When hexagonal MoP (+1.12% shear strain between [1-100] and [11-20]) is calculated with DFT-PBE, the lowest optical phonon at the zone centre (negative if imaginary) is 393.5 cm⁻¹.
We ran DFT-PBEsol on SmMn2Si2 (space group I4/mmm) (-3% biaxial strain in the (001) plane) and found that its lowest optical phonon at the zone centre (negative if imaginary) is 160.9 cm⁻¹.
We ran rigid-ion Morse (force field) on monoclinic Sr₂ZrSnO₆ (strontium zirconium tin oxide) (space group C2/m, no. 12) and found that its lowest optical phonon at the zone centre (negative if imaginary) is 45.57 cm⁻¹.
When cubic ordered Mo₀.₂₅W₀.₇₅ (space group Fm-3m, no. 225) (on the lattice of Nb3Mo) is calculated with DFT-PBE, the lowest optical phonon at the zone centre (negative if imaginary) is 138.8 cm⁻¹.
When LiNbO3-type MgTiO3 (space group R3c) is calculated with MACE-MPA-0 (machine-learned potential), the lowest optical phonon at the zone centre (negative if imaginary) is 227.1 cm⁻¹.
When an isolated sheet of GeS is calculated with SevenNet-0 (machine-learned potential) (remark: doubtful: it relaxed to a cell whose proportions differ from the given one's by over 8%), the lowest optical phonon at the zone centre (negative if imaginary) is 59.07 cm⁻¹.
When hexagonal InAs (indium arsenide) (space group P6₃/mmc, no. 194) is calculated with BLYP, the lowest optical phonon at the zone centre (negative if imaginary) is 55.32 cm⁻¹.
We ran SevenNet-0+D3(BJ) (machine-learned potential) on rhombohedral ordered Mg₀.₅Zn₀.₅SiO₃ (space group R3, no. 146) and found that its lowest optical phonon at the zone centre (negative if imaginary) is 154.7 cm⁻¹.
We ran PET-MAD-S 1.6 (machine-learned potential) on orthorhombic ordered Sn₀.₂₅Si₀.₇₅ (space group Fmm2, no. 42) (+3.6% shear strain between [100] and [001]) and found that its lowest optical phonon at the zone centre (negative if imaginary) is 112.0 cm⁻¹.
When Rb2InGaSe4 (space group I-42m) is calculated with DFT (LDA), the lowest optical phonon at the zone centre (negative if imaginary) is 63.65 cm⁻¹.
When SiO2 (space group I-42d) is calculated with r²SCAN+D3(BJ), the lowest optical phonon at the zone centre (negative if imaginary) is 154.3 cm⁻¹.
We ran DFT-PBEsol on monoclinic AgAsO₂ (space group C2, no. 5) (+1.5% uniaxial strain along [001], other dimensions held) and found that its lowest optical phonon at the zone centre (negative if imaginary) is 48.88 cm⁻¹, its mean electronic relative permittivity is 4.596 and its long-wavelength refractive index (mean over directions) is 2.144.